Computed values

| Formula | Symmetry | System | Functional | Remark | Result |
|---|---|---|---|---|---|
| Ta5N6 | P63/mcm, No. 193 | vanadium in an interstitial position | r²SCAN | - | V Bader charge 1.46 e; V magnetic moment 2.04 Bohr magnetons; Ω_rel 4.9 Å3; shortest vanadium-nitrogen distance 2.15 Å |
| rutile germania | - | Ni_Ge defect, charge -2, spin 1, about D2h symmetry, nucleus: O with 3 Ge at 1.86 to 1.90 Å, 4.38 Å from the atom with the most spin, mean of 2 alike | PBEsol on HSE06 geometries | - | ¹⁷O Fermi contact term -10.3 MHz; ¹⁷O anisotropic HFCC A_aniso (A∥ = A_iso + 2A_aniso) -0.50 MHz; ¹⁷O C_Q 7.53 MHz; site spin magnetisation (Voronoi-cell integration) 0.007 electrons |
| amorphous oxide of Ga and Zn in the atomic ratio 1:2 | - | O atom (bonded to 1 Ga and 3 Zn; 2.95 Å from the defect) at interstitial H (charge +1; as a hydroxyl; nearest metals Ga at 2.4 Å, Zn at 2.5 Å, Zn at 2.5 Å, Zn at 2.7 Å and Zn at 2.7 Å) | LAK on r2SCAN geometries | such values missed their lab check; a learned potential made the glass; includes a lasting rearrangement of the glass | ¹⁷O quadrupole coupling constant (C_Q) 2.56 MHz |
| ZrSiO4 | I41/amd | La on Zr's site next to P on Si's site, charge -2, C1 symmetry, atom: the defect's P, with 3 O and 1 Si as neighbours | r²SCAN | - | on-site force constant along the stiffest axis (all other atoms fixed) 62.9 eV/Å²; self-force constant along the middle principal axis with the rest of the lattice frozen 42.5 eV/Å²; smallest eigenvalue of the on-site force-constant matrix with all other atoms held fixed 38.2 eV/Å² |
| the gas-phase dissociative ionization e⁻ + Ta(NtBu)(OH) → Ta(NtBu) + OH⁺ + 2 e⁻ | - | - | CCSD(T)//ωB97X-D3(BJ) | not checked against measurements | thermochemical onset at 0 K 18.04 eV |
| α-cristobalite SiO2(101) surface with 4.9 single silanol groups per nm² | - | surface O atom (bonded to Si, and to Hf of the adsorbate; 0.3 Å below the adsorbate-free surface's top heavy atom) beside the adsorbed product of the step O-HfCl3* + H → O-HfCl2* + HCl (earlier: HfCl4 binds at O-H and loses Cl as HCl), adsorbate coverage of 0.61 per nm² | HSE06 ΔSCF on r2SCAN+rVV10 geometries | its lab check passed, but had no case like this; the product may have lower forms | O 1s core-level binding energy (CLBE, from the surface's pre-adsorption vacuum level, aligned to one measured peak) 536.89 eV; ΔE_B(O 1s) relative to the substrate line -1.06 eV |
| gas-phase conversion of WOCl4 to WO(PH2)Cl3 via protonolysis by PH3 with release of HCl | - | - | PBE0-D3(BJ)//ωB97X-D3(BJ) | the same calculation in ωB97M-V missed its lab check on activation energies | Δ‡H at 298 K (singlet PES, referenced to separated reactants) 52.1 kJ mol⁻¹ |
| monoclinic gallium(III) oxide | - | nearest-neighbor Li_Ga–Ti_Ga pair, charge 0, spin 1/2, on the Ga site with 4 O at a mean 1.84 Å and the Ga site with 6 O at a mean 2.00 Å, about C1 symmetry, nucleus: Ga with 6 O at 1.92 to 2.08 Å, 2.01 Å from the atom with the most spin | DD-PBE0 on HSE06 geometries | the isotropic part lacks core polarization | A_iso(⁶⁹Ga) -56.4 MHz; ⁶⁹Ga anisotropic hyperfine parameter b (A∥ = a + 2b) -0.45 MHz |
| the reaction CH2CH* → CH2C* + H* on Al-terminated Ni2Al3(10-11) | - | - | RPBE//rev-vdW-DF2 | not checked against measurements | reaction energy at infinite separation of the adsorbed species -0.33 eV |
| Al3O3N in non-crystalline form | - | reaction Al-N + NH3 → Al-NH2 + H-N of one molecule with one Al-N bond, one typical bond, r(Al–N) = 1.92 Å, CN(attacked Al) = 2 O + 2 N, CN(leaving N) = 4 Al, θ at N = 100°, 101°, 113° relative to the bond | r2SCAN+rVV10 | a learned potential made the glass; other bonds change too; includes a lasting rearrangement of the glass | zero-point vibrational energy correction for the pre-reactive complex with respect to the separated molecule and glass 0.21 eV; ZPE correction to the reaction energy (from the gas-phase molecule and pristine glass) 0.15 eV |
| gas-phase dissociative ionization e⁻ + MnCp(CO)2(CNMe) → MnCp(CO)(CNMe)⁺ + CO + 2 e⁻ | - | CNMe: methyl isocyanide | ωB97M-V//ωB97X-D3(BJ) | far from the other functionals; a ground state's spin is unsure | thermochemical onset at 0 K 7.26 eV |
| hydroxylated monoclinic HfO2(-111), with 2.3 terminal OH and 2.3 bridging OH per nm² | - | band of the antisymmetric Ru-C stretch of CH bonded to two C and Ru (one mode per cell) at the reacting site after the step O-H* + Ru(EtCp)(dmpd) → O-Ru(EtCp)* + Hdmpd (dmpd = 2,4-dimethylpentadienyl), 1.3 nm² cell | r2SCAN+rVV10 | the product may have lower forms | average length of the bonds undergoing the stretching vibration 2.136 Å; Cartesian force constant of the bonded pair projected onto the bond axis 7.8 eV/Å²; relative weight of the specified vibration in the band 34 % |
| outdiffusion of atomic oxygen at the aluminum/iridium-terminated IrAl(110) surface | - | most weakly bound atom of a 9.8 atoms/nm² O adlayer (5 per cell), the rest remaining adsorbed, from its most stable site at a depth of 2.15–4.3 Å to its most stable subsurface site within 2.15 Å of the surface | rev-vdW-DF2 | not checked against measurements; a whole plane shifted sideways, so it may depend on the slab's size; metastable, as a structure with a displaced host atom lies lower; a lower minimum on the inner side makes the barrier from there higher; the saddle leads to a state with a displaced host atom; not the effective barrier, as the route passes a lower minimum that would trap the atom | saddle-point energy relative to the initial site, ZPE not included 0.73 eV |
| amorphous Al2O3 on an amorphous InGaZn4O7 substrate | - | O atom (bonded to 1 H at 0.98 Å and 2 Al at 1.80 to 1.86 Å; bonded to the added H; 3.1 Å into the amorphous Al2O3 from the interface) at an O vacancy with added H (charge +3; 3.7 Å into the amorphous Al2O3 from the interface) in a stack | HSE | one small model of the interface; includes a wider rearrangement of the stack; atoms move off their sites; the passivant doesn't stay bonded at the defect; a lower structure may be missing | ground-state intrinsic atomic orbital (IAO) charge on the oxygen atom -0.76 e |
| 4H-silicon carbide | - | nearest-neighbor Mg_Si–N_C pair, 4H polytype, charge +1, spin 1, on the hexagonal site of C and the quasi-cubic site of Si, about Cs symmetry, nucleus: C with 3 Si at 1.85 to 1.86 Å and 1 Mg at 2.14 Å, 3.4 Å from the atom with the most spin | r2SCAN on HSE06 geometries | in a test radical the isotropic part was over 25% off the all-electron value | ¹³C isotropic hyperfine parameter a_iso 24.2 MHz; axial component b of the carbon-13 hyperfine tensor (A∥ = a + 2b) 14.6 MHz |
| amorphous In-Ga oxide (In:Ga = 3:1) | - | In atom (bonded to 6 O; 3.95 Å from the defect) at an O vacancy holding one H (charge +1; as H on metal; the missing O was bonded to 3 In and 1 Ga; nearest metals In at 2.0 Å, In at 2.4 Å, Ga at 2.5 Å, In at 2.6 Å and In at 2.8 Å) | r²SCAN | such values missed their lab check, which had only other elements; a learned potential made the glass; includes a lasting rearrangement of the glass; the sign means little, as η is near 1 | ¹¹⁵In quadrupolar coupling constant C_Q 185 MHz; asymmetry parameter of the nuclear quadrupole interaction 0.91 |
| rock-salt SrO with 2 Be for Sr in 16 formula units | - | one quasi-random cell, stress-free | HSE06 on r2SCAN+rVV10 geometries | not checked against measurements | energy with respect to 0.875 rock-salt SrO + 0.125 wurtzite BeO 193 meV per formula unit |
| clean GaN(10-10) | - | Cl atom (in Cl2HSi; bonded to Si) of reacted SiHCl3 (split into Cl2HSi (on Ga and N) and Cl (on Ga)), adsorbate coverage of 1.01 per nm² | PBEsol ΔSCF on r2SCAN+rVV10 geometries | not checked against measurements; other products may be lower | Cl 2p3/2 BE shift (reference: Cl attached to Si in SiHCl3 vapor) -1.73 eV |
| molybdenum | Im-3m, No. 229 | Si_Mo + O_i defect complex, supercell of 108 sites, pair distance 3.30 Å, 2 shared host neighbours, O with 4 neighbouring Mo | r²SCAN | not checked against measurements; the interaction reaches far, so further shells and periodic images may matter | E_b (positive if bound) 0.120 eV |
| disilicon dinitride oxide | Cmc21, No. 36 | nearest-neighbor Al_Si–Al_Si pair, charge -1, spin 1/2, about C1 symmetry, nucleus: Si with 1 O at 1.62 Å and 3 N at 1.71 to 1.73 Å, 1.73 Å from the atom with the most spin | r2SCAN on HSE06 geometries | - | site spin magnetisation (Voronoi-cell integration) 0.001 electrons |
| unpassivated Ge(100) p(2×2) surface with buckled dimers | - | reaction WF5* → WF4* + F* (further dissociation; following WF6 → WF5* + F*; the grafted W is bonded to one Ge of the surface), 1.28 nm² simulation cell | r2SCAN+rVV10 | - | d(F–Ge) at the TS (bond formed) 1.85 Å; d(W–F) at the TS (bond cleaved) 2.60 Å; lower bound on the imaginary frequency of the transition state 101 1/cm |
| amorphous In-Ga-Zn oxide (In:Ga:Zn = 5:1:6) | - | O atom (bonded to 1 In and 3 Zn; 2.97 Å from the defect) at an O vacancy holding one H (charge +1; as H on metal; the missing O was bonded to 2 In and 2 Zn; nearest metals In at 1.8 Å, In at 2.1 Å, Zn at 2.4 Å, Zn at 2.7 Å and Zn at 2.9 Å) | r²SCAN | such values missed their lab check; a learned potential made the glass; includes a lasting rearrangement of the glass; the sign means little, as η is near 1 | ¹⁷O quadrupole coupling constant (C_Q) -1.82 MHz; asymmetry parameter of the nuclear quadrupole interaction 0.96 |
| cubic gallium antimonide | - | Mn_Ga defect, -1 charge state with 5 unpaired e⁻ | r²SCAN | - | on-site IFC of Mn (isotropic) 7.1 eV/Å² |
| T-phase (P4mm) PbZr0.5Ti0.5O3 (001) layer between two grounded Al (001) contacts | - | 16 cation planes thick, ending in (Zr,Ti)O2 below and PbO above, ordered alloy, fcc Al strained to fit the film, abrupt single-domain model, polarized away from the top interface | r2SCAN+rVV10 | not checked against measurements | normal component of the zero-field polarisation for the structure at the film's mid-thickness 81.0 μC/cm²; electric flux density D at mid-thickness of the film 80.0 μC/cm²; relative change in out-of-plane lattice spacing from bulk to film center at the same in-plane lattice -0.3 %; mean cation–anion relative polar displacement along the plane normal in the bulk 0.42 Å |